DFT results

Ga4Al3InAs4Sb4 (#8); PET-OMAD-S (machine-learned potential); longitudinal sound velocity vl (polycrystalline): 4.072 km s⁻¹; transverse wave speed cT in a polycrystalline solid: 2.220 km s⁻¹; θD from the mean sound velocity: 245.9 K
InGa5P2As4 (Pm); PET-OMat-S (machine-learned potential); longitudinal sound velocity vl (polycrystalline): 4.791 km s⁻¹; transverse wave speed cT in a polycrystalline solid: 2.783 km s⁻¹; θD from the mean sound velocity: 320.0 K
Ti2MoCu (#225); PET-OMAD-S (machine-learned potential); longitudinal sound velocity vl (polycrystalline): 5.701 km s⁻¹; transverse wave speed cT in a polycrystalline solid: 2.869 km s⁻¹; θD from the mean sound velocity: 393.2 K
CoPt3Ni3 (#44); PBEsol; longitudinal sound velocity vl (polycrystalline): 5.000 km s⁻¹; transverse wave speed cT in a polycrystalline solid: 2.571 km s⁻¹; θD from the mean sound velocity: 368.4 K
AlIn5Sb6 (#157); PBEsol; longitudinal sound velocity vl (polycrystalline): 3.616 km s⁻¹; transverse wave speed cT in a polycrystalline solid: 1.962 km s⁻¹; θD from the mean sound velocity: 201.8 K
Ag2InGaGeO6 (#5); PBEsol; longitudinal sound velocity vl (polycrystalline): 4.895 km s⁻¹; transverse wave speed cT in a polycrystalline solid: 2.294 km s⁻¹; θD from the mean sound velocity: 322.1 K
BeCd3Te4 (#215); HSE06; longitudinal sound velocity vl (polycrystalline): 3.518 km s⁻¹; transverse wave speed cT in a polycrystalline solid: 1.844 km s⁻¹; θD from the mean sound velocity: 194.2 K
Sc6In2O (#225); MACE-MPA-0 (machine-learned potential); longitudinal sound velocity vl (polycrystalline): 5.385 km s⁻¹; transverse wave speed cT in a polycrystalline solid: 3.171 km s⁻¹; θD from the mean sound velocity: 382.7 K
CuAgAu2Ga4O8 (#12); PBEsol; longitudinal sound velocity vl (polycrystalline): 5.331 km s⁻¹; transverse wave speed cT in a polycrystalline solid: 2.622 km s⁻¹; θD from the mean sound velocity: 386.4 K
YBi3O4Se2 (#38); PBEsol; longitudinal sound velocity vl (polycrystalline): 3.929 km s⁻¹; transverse wave speed cT in a polycrystalline solid: 2.061 km s⁻¹; θD from the mean sound velocity: 262.3 K
Li2SiGe3As6 (#1); PBEsol; longitudinal sound velocity vl (polycrystalline): 4.229 km s⁻¹; transverse wave speed cT in a polycrystalline solid: 2.261 km s⁻¹; θD from the mean sound velocity: 266.6 K
Al3In3PAs5 (#1); PET-OMAD-S+D3(BJ) (machine-learned potential); longitudinal sound velocity vl (polycrystalline): 4.740 km s⁻¹; transverse wave speed cT in a polycrystalline solid: 2.518 km s⁻¹; θD from the mean sound velocity: 289.7 K